Simulation summary

Q: What does optB88-vdW//rev-vdW-DF2 give for the step in which adsorbed CH3C(CH2)O and adsorbed O react to give adsorbed CH3C(CH)O and adsorbed OH on Ru(0001) (remark: not checked against measurements)?
A: The surface reaction energy ΔE, each adsorbate in its own cell is 0.36 eV.

Task: estimate the r2SCAN result for an O atom (bonded to 3 In and 1 Ga; 2.89 Å from the defect) at interstitial H (charge -1; as H on metal; nearest metals In at 1.8 Å, In at 2.2 Å, In at 2.5 Å, In at 3.0 Å and In at 3.2 Å) in amorphous In-Ga oxide (In:Ga = 2:1) (remark: not checked against measurements; a learned potential made the glass; usually not the lowest form at this charge; includes a lasting rearrangement of the glass; without the cell's charged background, about 0.2 eV higher per unit of positive charge; with the core hole its sign may differ).
Answer: initial-state oxygen 1s core-electron binding energy minus its mean value in the film without defects -0.11 eV and initial-state contribution to the O 1s binding energy shift, referenced to the same atom with no defect present 0.02 eV

Task: estimate the r2SCAN result for oxygen vacancies in monoclinic zirconium oxide (3-fold O site, q = +2) (remark: a lower structure may have been missed; this charge state may not be the stable one).
Answer: shortest vacancy–O distance 2.19 angstrom, d(vac–Zr) for the 2 Zr atoms closest to the vacancy 2.29 angstrom, distance from the vacancy to the 3rd nearest Zr atom 2.33 angstrom, vacancy–O distance (2nd nearest O atom) 2.43 angstrom and distance from the vacancy to the 3rd nearest O atom 2.53 angstrom

Q: What does transition-state theory on HSE06-D3(BJ)//r2SCAN+rVV10 give for PCl3 adsorbed on Si0.5Ge0.5(100)-(2×1), with one H on each dimer atom (1.22 nm² cell, gas at 10 Pa) (remark: not checked against measurements; one random arrangement of the alloy)?
A: The common logarithm of the fraction of sites occupied by the intact molecule at equilibrium at 250 °C, disregarding reactions is -7.9.

Q: What does ωB97M-V//ωB97X-D3(BJ) give for FeO → Fe + O (gas phase) (remark: not checked against measurements)?
A: The bond dissociation energy (BDE) at 0 K is 3.81 eV.

Task: estimate the RPBE result for a substitutional beryllium dopant in wolfram (remark: the same calculation in PBEsol missed its lab check).
Answer: V_rel -4.7 Å^3, formation energy sensitivity to equibiaxial tensile strain in the (110) plane, ∂E_form/∂ε 102 meV/% and dE_f/dε (uniaxial stress ∥ [100], tensile ε > 0) 39 meV/%

Task: estimate the a mean-field microkinetic model on RPBE//rev-vdW-DF2 (worse than guessing on published processes) result for thermal ALD of Mo on Mo(110) from MoH2(EtCp)2, then O2, then CH3OH (doses: 10 Pa for 2 s then 100 Pa for 10 s then 100 Pa for 10 s, with 5 s purges) (remark: this model missed its lab check; the precursor already loosens a ligand as it lands; the model has no sink for the precursor's carbon, so any that stays limits growth; saturation is unsure, as dense layers rebuild the surface; self-limited growth).
Answer: net Mo atom uptake per ALD cycle at 200 °C 1.7 atoms/nm²

Task: estimate the r2SCAN + Landauer transport result for the hcp Ru(0001) / 7 atomic planes of Ta-terminated rock-salt TaN(111) / 3 atomic planes of hcp Ru(0001) / fcc Cu(111) junction (listed from the bottom up, matched at 12:9:12:13 surface cells, strained by up to 1.4%, each crystal's close-packed rows turned from the last one's by 30° then 30° then 16°) (remark: this method missed its lab check on sharp joins of pure metals; an idealized interface; a lower structure may exist).
Answer: RA product 2.13 fΩ m², average electron reflection coefficient, incident from the bottom Ru 79.8 %, average reflection probability R for electrons incident from the upper Cu side 68.6 % and conductance per area from the Landauer formula 0.3489 ×10¹⁵ S/m²

Q: What does r2SCAN-D4//ωB97X-D3(BJ) give for gaseous Hf(SH)2 (name: bis(sulfanyl)hafnium)?
A: The ΔE_elec(triplet − singlet) is 0.17 eV.

Q: What does RPBE//r2SCAN+rVV10 give for the reaction H(g) → H(surface) on clean surface of amorphous InGaZnO4 following hydrogen adsorption to a coverage of 6.9 atoms/nm² (A = 1.16 nm² per surface cell) (remark: not checked against measurements; a rebuilt layer, which a real surface needn't reach; one patch of a glass that a learned potential made)?
A: The integral reaction energy at this coverage, averaged from zero coverage is -2.70 eV.

Task: estimate the transition-state theory on optB88-vdW//r2SCAN+rVV10 result for tetrakis(dimethylamido)hafnium adsorbed on a full inhibitor layer of butylphosphonic acid (bound by BuPO3H2 → PC4H10O3* + ½ H2; 5.6 per nm²) on TiN (100), bare (slab cell with a surface area of 1.78 nm²) (remark: not checked against measurements; its electronic state is in doubt; with estimated vibrations).
Answer: common logarithm of k_des in s⁻¹ for the molecularly adsorbed species leaving intact at 150 °C 11.6

Task: estimate the CCSD(T)//ωB97X-D3(BJ) result for the gas-phase oxidative addition MoCl4 + H2 → MoH2Cl4 (remark: the same calculation in ωB97M-V missed its lab check on transition metals' reaction enthalpies).
Answer: ΔH_rxn at 298 K 133.8 kJ mol⁻¹

Q: What does r2SCAN on HSE06 geometries give for P on Si's site in beta-Si3N4 (P63/m) (charge -2, spin 1/2, about C1 symmetry, nucleus: N with 2 Si at 1.64 Å, 2.45 Å from the atom with the most spin) (remark: this charge is never the stable one)?
A: The ¹⁴N quadrupole coupling constant e²qQ/h is -1.43 MHz and the site spin magnetisation (Voronoi-cell integration) is 0.104 electrons.

Task: estimate the ωB97X-D3(BJ) result for gaseous GaCl2(OH)⁻ (doublet, anion of: dichloro(hydroxo)gallium).
Answer: length of the shortest bond between central Ga and ligand Cl 2.266 angstrom, max. central atom-ligand distance d(Ga-Cl) 2.290 angstrom, gallium–oxygen distance 1.852 angstrom, θ(Cl–Ga–Cl) 108 °, smallest Cl–Ga–O valence angle 104 ° and largest Cl–Ga–O bond angle 109 °

Q: What does PBEsol ΔSCF on r2SCAN+rVV10 geometries give for a C atom (bonded to 2 H, C and Ru, and to Si of the surface) of intact adsorbed (2,4-dimethylpentadienyl)(ethylcyclopentadienyl)ruthenium on dried a-SiO2 with strained, exposed Si atoms and 1.4 free OH groups per nm² (surface coverage 0.69 nm⁻²) (remark: not checked against measurements; one small patch, and a learned potential made the glass; the surface is metastable, as it has a lower form)?
A: The core-level C 1s binding-energy shift (relative to C bonded to 2 H, C and Ru in gaseous Ru(EtCp)(dmpd)) is 1.78 eV.

Task: estimate the PBEsol result for a TiO2/SiO2 superlattice (rutile phase, (110) stacking) (1 and 1 cation planes in turn, stress-free, space group Pmm2, the ideal rutile cell's axes a ≤ b, single domain at 0 K and fixed strain) (remark: the same calculation in r2SCAN+rVV10 missed its lab check; the cell is polar, so this may be a frozen ferroelectric's response; undoped rutile TiO2 comes out much too soft).
Answer: smallest principal component of the static permittivity tensor 26.2, second-largest eigenvalue of the total (electronic + ionic) dielectric tensor 40.0 and largest principal zero-frequency dielectric constant 40.9

Q: What does PBEsol give for TiO2 (rutile) ((100) film at +2% biaxial strain, space group Pnn2) (remark: not checked against measurements)?
A: The energy of the strained cell relative to the stress-free cell is 22.7 meV per formula unit and the ⟨σ∥⟩ (tension positive) is 5.5 GPa.

Q: What does HISS give for iron incorporated on the hafnium sublattice in monoclinic hafnium dioxide (M_tot = 4 μ_B at q = 0, M_tot = 5 μ_B at q = -1) (remark: the spin is unsure)?
A: The mass-weighted atomic displacement between the relaxed 0 and -1 charge states is 2.52 amu^½ Å and the maximum ionic displacement between the 0 and -1 charge states is 0.20 angstrom.

Q: What does PBE0-D3(BJ)/SMD//B3LYP-D4 give for the aqueous cleavage of the Si-O bond of Si(CH3)3-OSi(OH)3 (a cluster model of a silylated oxide or low-k film) by two HF (reactants plus 3 explicit H2O, preformed etchant complex conc. 1 M, direct non-adduct route) (remark: this method missed its lab check)?
A: The Gibbs energy of activation at 25 °C taken as the largest increase from the reactants or any preceding minimum is 96.7 kJ mol⁻¹ and the log10 of the reaction rate per bond in 1/s from the Eyring equation at 25 °C with the preassociated etchant complex at 1 M is -4.2.

Q: What does HISS give for a vacancy on the phosphorus sublattice in indium monophosphide (M_tot = 1 μ_B at q = 0, M_tot = 0 μ_B at q = -1) (remark: one charge is never the lowest (negative U); this method missed its lab check)?
A: The (0/-1) charge transition level above the VBM is 1.19 eV and the (0/-1) charge transition level below the CBM is 0.54 eV.

Task: estimate the CCSD(T)//ωB97X-D3(BJ) result for the gas-phase dissociation In(SH)3 → In(SH)2 + SH (remark: not checked against measurements).
Answer: bond dissociation energy (BDE) at 0 K 3.06 eV

Q: What does r2SCAN with semicore states give for an O atom (bonded to 1 In, 1 Ga and 2 Zn at 1.87 to 2.27 Å) in amorphous In-Ga-Zn oxide (In:Ga:Zn = 2:2:1) (defect-free, quenched sample 6) (remark: such values missed their lab check; a learned potential made the glass)?
A: The oxygen-17 quadrupolar coupling C_Q is -3.64 MHz.

Q: What does ωB97M(2)//PBE0-D3(BJ) give for the gas-phase reaction GaCl3(AsH3) → GaCl3 + AsH3 (remark: this method missed its lab check)?
A: The enthalpy of bond dissociation at 298 K is 52.5 kJ mol⁻¹.

Task: estimate the r2SCAN-D4//ωB97X-D3(BJ) result for Cl atom loss from gaseous NClBr to form NBr (remark: not checked against measurements).
Answer: bond dissociation energy (BDE) at 0 K 2.12 eV